{"formula": "La(CO3)F (lanthanum carbonate fluoride)", "sg": "P-62m, #189", "case": "conduction electrons", "xc": "r2SCAN + SOC", "remark": "The electrons are so heavy that they may hop rather than move in bands, which the calculation assumes", "Seebeck coefficient (1e+18 cm⁻³ doping, 900 K) [μV K⁻¹]": -910, "Seebeck coefficient (1e+19 cm⁻³ doping, 900 K) [μV K⁻¹]": -712, "Seebeck coefficient (1e+20 cm⁻³ doping, 900 K) [μV K⁻¹]": -514, "Seebeck coefficient (1e+21 cm⁻³ doping, 900 K) [μV K⁻¹]": -315}
{"formula": "Ni2V2O7 (nickel(II) pyrovanadate)", "sg": "C2/m, #12", "xc": "HSE", "high-frequency dielectric constant": 4.91, "index of refraction (n)": 2.22, "Δn": 0.116, "reflectivity below the band gap": 0.143, "electronic contribution to the polarizability [Å³ per formula unit]": 17.5}